Calculated properties

| formula | case | method | remark | ΔE_seg (bulk Mo substitutional reference, negative = exothermic segregation) [eV] |
|---|---|---|---|---|
| Pt at the Σ17 (530)[001] symmetric tilt boundary in bcc Mo | substitutional at the most compressed Mo site, one solute per 0.87 nm² | DFT-r2SCAN | this method missed its lab check | -0.95 |